First-principles data

Q: What does r²SCAN+rVV10 give for the yttrium indium telluride Y3In2Te6 (C2/m)?
A: The free-carrier plasma energy without interband screening is 1.93 eV, the minimum unscreened plasma energy over polarizations is 1.62 eV, the first (lowest) plasmon energy is 14.79 eV, the solar-weighted absorptance of an optically thick sample is 69 %, the daylight transmission at 10 nm thickness is 52 % and the hyperbolic window width is 0.00 eV.

Q: What does DFT (r2SCAN) give for the Hf-Rh-Ga compound HfRh3Ga2 (P-3m1)?
A: The free-carrier plasma energy without interband screening is 3.51 eV, the minimum unscreened plasma energy over polarizations is 2.72 eV, the first (lowest) plasmon energy is 15.78 eV, the solar-weighted absorptance of an optically thick sample is 52 %, the daylight transmission at 10 nm thickness is 30 % and the hyperbolic window width is 0.00 eV.

Task: estimate the DFT (r2SCAN) result for Mg4Rh2SnGe (P-6m2).
Answer: free-carrier plasma energy without interband screening 5.06 eV, minimum unscreened plasma energy over polarizations 1.96 eV, first (lowest) plasmon energy 14.31 eV, LSPR quality factor −ε′/ε″ (λ = 633 nm) 0.13, solar-weighted absorptance of an optically thick sample 44 % and daylight transmission at 10 nm thickness 36 %

Q: What does DFT (r2SCAN) give for Co3AuAl4 (P4/mmm)?
A: The free-carrier plasma energy without interband screening is 5.79 eV, the first (lowest) plasmon energy is 18.83 eV, the solar-weighted absorptance of an optically thick sample is 46 %, the daylight transmission at 10 nm thickness is 33 %, the hyperbolic window width is 0.00 eV and the mean interband ε″ (800–2500 nm) is 12.

Q: What does DFT (r2SCAN) give for the Y-Mg-Rh compound YMg5Rh6 (Cmmm)?
A: The free-carrier plasma energy without interband screening is 5.44 eV, the minimum unscreened plasma energy over polarizations is 5.23 eV, the first (lowest) plasmon energy is 14.44 eV, the LSPR quality factor −ε′/ε″ (λ = 633 nm) is 0.37, the solar-weighted absorptance of an optically thick sample is 35 % and the daylight transmission at 10 nm thickness is 31 %.

Q: What does DFT (r2SCAN) give for the Ca-Rh-Al compound CaRh2Al9 (P6/mmm)?
A: The free-carrier plasma energy without interband screening is 3.65 eV, the minimum unscreened plasma energy over polarizations is 3.36 eV, the first (lowest) plasmon energy is 15.80 eV, the solar-weighted absorptance of an optically thick sample is 44 %, the daylight transmission at 10 nm thickness is 12 % and the hyperbolic window width is 0.00 eV.

Task: estimate the DFT (r2SCAN) result for the barium magnesium iridium germanide BaMg2IrGe (P4/mmm).
Answer: free-carrier plasma energy without interband screening 2.89 eV, minimum unscreened plasma energy over polarizations 2.53 eV, first (lowest) plasmon energy 11.79 eV, solar-weighted absorptance of an optically thick sample 59 %, daylight transmission at 10 nm thickness 31 % and hyperbolic window width 0.00 eV

Task: estimate the DFT (r2SCAN) result for the La-Pd-Ga compound La2Pd4Ga3 (Cmce).
Answer: free-carrier plasma energy without interband screening 2.56 eV, minimum unscreened plasma energy over polarizations 2.39 eV, first (lowest) plasmon energy 12.71 eV, LSPR quality factor −ε′/ε″ (λ = 633 nm) 0.19, solar-weighted absorptance of an optically thick sample 42 % and daylight transmission at 10 nm thickness 30 %

Task: estimate the DFT (r2SCAN) result for the calcium rhodium germanide Ca2RhGe2 (P4/mbm).
Answer: free-carrier plasma energy without interband screening 2.68 eV, minimum unscreened plasma energy over polarizations 2.56 eV, first (lowest) plasmon energy 14.54 eV, solar-weighted absorptance of an optically thick sample 52 %, daylight transmission at 10 nm thickness 23 % and hyperbolic window width 0.00 eV

Task: estimate the DFT (r2SCAN) result for the sodium magnesium rhodium oxide Na2MgRhO4 (P2/m).
Answer: free-carrier plasma energy without interband screening 1.00 eV, minimum unscreened plasma energy over polarizations 0.40 eV, first (lowest) plasmon energy 0.96 eV, transparency bandwidth above the plasmon resonance 0.36 eV, solar-weighted absorptance of an optically thick sample 82 % and daylight transmission at 10 nm thickness 82 %

Q: What does DFT (r2SCAN) give for the Ti-Ta-Ir compound TiTa2Ir9 (P4/mmm)?
A: The free-carrier plasma energy without interband screening is 5.26 eV, the minimum unscreened plasma energy over polarizations is 5.06 eV, the first (lowest) plasmon energy is 14.04 eV, the solar-weighted absorptance of an optically thick sample is 41 %, the daylight transmission at 10 nm thickness is 10 % and the hyperbolic window width is 0.00 eV.

Task: estimate the DFT (r2SCAN) result for the zirconium titanium gold nitride ZrTi2AuN (P4/mmm).
Answer: free-carrier plasma energy without interband screening 2.80 eV, minimum unscreened plasma energy over polarizations 2.32 eV, first (lowest) plasmon energy 13.79 eV, solar-weighted absorptance of an optically thick sample 46 %, daylight transmission at 10 nm thickness 24 % and hyperbolic window width 0.00 eV

Q: What does DFT (r2SCAN) give for the Ta-Co compound Ta4Co3 (P6/mmm)?
A: The free-carrier plasma energy without interband screening is 3.49 eV, the minimum unscreened plasma energy over polarizations is 3.06 eV, the first (lowest) plasmon energy is 21.66 eV, the LSPR quality factor −ε′/ε″ (λ = 633 nm) is 0.02, the solar-weighted absorptance of an optically thick sample is 35 % and the daylight transmission at 10 nm thickness is 14 %.

Task: estimate the DFT (r2SCAN) result for Mg3GaSn2 (C2/c).
Answer: free-carrier plasma energy without interband screening 6.53 eV, minimum unscreened plasma energy over polarizations 5.59 eV, first (lowest) plasmon energy 12.96 eV, LSPR quality factor −ε′/ε″ (λ = 633 nm) 0.65, solar-weighted absorptance of an optically thick sample 22 % and daylight transmission at 10 nm thickness 11 %

Task: estimate the DFT (r2SCAN) result for the titanium tungsten nitride TiW3N4 (Pm-3m).
Answer: free-carrier plasma energy without interband screening 8.62 eV, first (lowest) plasmon energy 17.62 eV, LSPR quality factor −ε′/ε″ (λ = 633 nm) 3.9, solar-weighted absorptance of an optically thick sample 10 %, daylight transmission at 10 nm thickness 25 % and mean interband ε″ (800–2500 nm) 54

Q: What does DFT (r2SCAN) give for the Au-Zn compound Au2Zn3 (P-3m1)?
A: The free-carrier plasma energy without interband screening is 7.73 eV, the minimum unscreened plasma energy over polarizations is 7.25 eV, the first (lowest) plasmon energy is 10.65 eV, the LSPR quality factor −ε′/ε″ (λ = 633 nm) is 0.36, the solar-weighted absorptance of an optically thick sample is 27 % and the daylight transmission at 10 nm thickness is 25 %.

Task: estimate the DFT (r2SCAN) result for the Cr-Fe-Ni compound CrFe2Ni (Cmm2).
Answer: free-carrier plasma energy without interband screening 4.78 eV, minimum unscreened plasma energy over polarizations 3.85 eV, first (lowest) plasmon energy 12.42 eV, LSPR quality factor −ε′/ε″ (λ = 633 nm) 0.16, solar-weighted absorptance of an optically thick sample 35 % and daylight transmission at 10 nm thickness 15 %

Q: What does DFT (r2SCAN) give for Sc3P2Te (P-3m1)?
A: The free-carrier plasma energy without interband screening is 3.27 eV, the minimum unscreened plasma energy over polarizations is 1.46 eV, the first (lowest) plasmon energy is 17.40 eV, the interband threshold energy Eib is 0.55 eV, the solar-weighted absorptance of an optically thick sample is 60 % and the daylight transmission at 10 nm thickness is 44 %.

Q: What does DFT (r2SCAN) give for the Cu-Au compound Cu2Au3 (I4/mmm)?
A: The free-carrier plasma energy without interband screening is 8.42 eV, the minimum unscreened plasma energy over polarizations is 7.81 eV, the LSPR quality factor −ε′/ε″ (λ = 633 nm) is 1.3, the solar-weighted absorptance of an optically thick sample is 22 %, the daylight transmission at 10 nm thickness is 42 % and the hyperbolic window width is 0.00 eV.

Task: estimate the r²SCAN+rVV10 result for Y6Te2S (C2/m).
Answer: free-carrier plasma energy without interband screening 2.41 eV, minimum unscreened plasma energy over polarizations 1.59 eV, first (lowest) plasmon energy 14.54 eV, solar-weighted absorptance of an optically thick sample 52 %, daylight transmission at 10 nm thickness 36 % and hyperbolic window width 0.00 eV

Q: What does DFT (r2SCAN) give for the Ca-Au-Bi compound CaAu3Bi (Cmcm)?
A: The free-carrier plasma energy without interband screening is 4.72 eV, the minimum unscreened plasma energy over polarizations is 4.10 eV, the first (lowest) plasmon energy is 10.78 eV, the LSPR quality factor −ε′/ε″ (λ = 633 nm) is 0.46, the solar-weighted absorptance of an optically thick sample is 33 % and the daylight transmission at 10 nm thickness is 29 %.

Q: What does DFT (r2SCAN) give for Sc6PtAu5 (Immm)?
A: The free-carrier plasma energy without interband screening is 5.18 eV, the minimum unscreened plasma energy over polarizations is 4.92 eV, the first (lowest) plasmon energy is 11.98 eV, the LSPR quality factor −ε′/ε″ (λ = 633 nm) is 0.72, the solar-weighted absorptance of an optically thick sample is 39 % and the daylight transmission at 10 nm thickness is 62 %.

Task: estimate the r²SCAN+rVV10 result for Ge2Te2S (Cmc2_1).
Answer: free-carrier plasma energy without interband screening 3.10 eV, minimum unscreened plasma energy over polarizations 1.85 eV, first (lowest) plasmon energy 18.02 eV, solar-weighted absorptance of an optically thick sample 48 %, daylight transmission at 10 nm thickness 28 % and hyperbolic window width 0.00 eV

Q: What does DFT (r2SCAN) give for hexagonal MnNiGa (P63/mmc)?
A: The free-carrier plasma energy without interband screening is 6.08 eV, the minimum unscreened plasma energy over polarizations is 5.95 eV, the first (lowest) plasmon energy is 15.05 eV, the LSPR quality factor −ε′/ε″ (λ = 633 nm) is 0.05, the solar-weighted absorptance of an optically thick sample is 41 % and the daylight transmission at 10 nm thickness is 28 %.